Calculated properties

According to r2SCAN, Fe₃GaSc₂ [R3̄m, rhombohedral] has a bulk modulus of 108 GPa.

According to r2SCAN, ditungsten nitride [P6₃/mmc, hexagonal] has a bulk modulus of 375 GPa.

At the r2SCAN level, Co₂NV₄ [Fd3̄m, cubic] shows a bulk modulus of 240 GPa.

According to r2SCAN, NaGdSe2 [R-3m] has a bulk modulus of 41 GPa.

At the r2SCAN+U level, CaNiAs2O7 [P21/c] shows a bulk modulus of 88 GPa.

At the r2SCAN level, F₆ORa₄ [P4₂/nmc, tetragonal] shows a bulk modulus of 51 GPa.

According to r2SCAN+U, CrF₆Mo [R3̄, rhombohedral] has a bulk modulus of 32 GPa.

At the PBEsol level, HfLi₂O₆W [R3, rhombohedral] shows a bulk modulus of 122 GPa.

According to r2SCAN+U, O₁₂Sr₃V₅ [Ia3̄d, cubic] has a bulk modulus of 129 GPa.

Experimentally, NaNbO3 (Pbcm) has a bulk modulus of 157.5 GPa (298 K). According to r2SCAN, NaNbO3 [Pnma] has a bulk modulus of 129 GPa.

According to r2SCAN+rVV10, La₂O₄Zn [Cmce, orthorhombic] has a bulk modulus of 140 GPa.

According to r2SCAN+U, CuF₇SrZn [P2₁/c, monoclinic] has a bulk modulus of 66 GPa.

According to r2SCAN+rVV10, BaO₈Sm₄Sr [Pmc2₁, orthorhombic] has a bulk modulus of 105 GPa.

According to r2SCAN+rVV10, Ag2HgSnSeS3 [Cm] has a bulk modulus of 51 GPa.

According to r2SCAN, Ba₃Lu₂O₆ [I4/mmm, tetragonal] has a bulk modulus of 97 GPa.

At the r2SCAN+U level, orthorhombic Ca₃Mn₂O₇ [Cmc2₁, orthorhombic] shows a bulk modulus of 165 GPa.

At the r2SCAN level, Cu4HfTe4 [P-43m] shows a bulk modulus of 60 GPa.

At the r2SCAN+rVV10 level, Bi₃Sb [R3m, rhombohedral] shows a bulk modulus of 36 GPa.

According to r2SCAN, Mg2Cd5In5 [C2/m] has a bulk modulus of 49 GPa.

At the r2SCAN level, Ba₂Se₃Zn [Pnma, orthorhombic] shows a bulk modulus of 39 GPa.

According to r2SCAN+rVV10, As₇BiIn₈ [F4̄3m, cubic] has a bulk modulus of 56 GPa.

According to r2SCAN+rVV10, As₄Ga₂MgPb [I4̄2m, tetragonal] has a bulk modulus of 60 GPa.

According to r2SCAN, CaO₅V₃ [Cmcm, orthorhombic] has a bulk modulus of 179 GPa.

At the r2SCAN level, GaO₅SrTa [C2/c, monoclinic] shows a bulk modulus of 119 GPa.